| Crystal | System | Method | Remark | Result |
|---|---|---|---|---|
| slab model of the antipolar orthorhombic Pbca Hf0.5Zr0.5O2 (100) surface (free-standing, 6 cation layers) | indexed with a = 10.0 Å, b = 5.2 Å, c = 5.1 Å, Hf and Zr on alternating planes, each surface with 1 × (2 F in place of one O) per 27 Å² | one-shot HSE06 on r2SCAN+rVV10 orbitals and geometries | this method missed its lab check; the k-mesh can miss a band edge | ionisation energy (from the bulk band edge, mean of both faces) 9.78 eV |
| slab model of the antipolar orthorhombic Pbca HfO2 (010) surface (free-standing, 6 cation layers) | top and bottom surfaces each with 2 H2O added per 50 Å², Miller indices of the 10.0 × 5.2 × 5.0 Å cell | one-shot HSE06 on r2SCAN+rVV10 orbitals and geometries | not checked against measurements; sensitive to the arrangement of H; the k-mesh can miss a band edge | ionisation energy (mean of both faces) 7.83 eV; electron affinity (mean of both faces) 1.79 eV; computed band gap (counting any surface states) 6.0 eV |
| a free-standing (110) film of 8 cation layers cut from monoclinic (P21/c) ZrO2 | in-plane lattice relaxed, with areas as cut, bare | r2SCAN+rVV10 | not checked against measurements; the k-mesh can miss a band edge | ionisation energy (mean of both faces) 6.20 eV; electron affinity (mean of both faces) 1.94 eV; computed band gap (counting any surface states) 4.2 eV |
| isolated GaN(0001) slab of 2 cation planes built from the P6_3mc wurtzite phase | 2×2 cell, with 1 × (N³⁻ added on the positive face and N³⁻ taken off on the negative face) per 35 Å² cell, faces named by its polarization as cut | HSE06 on r2SCAN+rVV10 geometries | not checked against measurements; the film left that phase as it relaxed, and what it became depends on the search; the phase may yet survive in DFT; the k-mesh can miss a band edge | ionisation energy (polarization's positive face) 5.33 eV; ionisation energy (polarization's negative face) 5.85 eV; electron affinity (polarization's positive face) 2.88 eV; electron affinity (polarization's negative face) 3.41 eV; computed band gap (counting any surface states) 2.5 eV |
| free-standing brookite TiO2(001) slab with 6 cation layers | bare slab, lateral cell dimensions optimized, areas based on the original cut, indices in the 9.2 × 5.4 × 5.1 Å basis | r2SCAN+rVV10 | the same calculation in HSE06 missed its lab check; the k-mesh can miss a band edge | ionisation energy (from the bulk band edge, mean of both faces) 7.50 eV |
| a free-standing (100) film of 3 cation layers cut from cubic (fluorite, Fm-3m) CeO2 | bare | one-shot HSE06 on r2SCAN+rVV10 orbitals and geometries | not checked against measurements; the k-mesh can miss a band edge | ionisation energy (mean of both faces) 7.66 eV |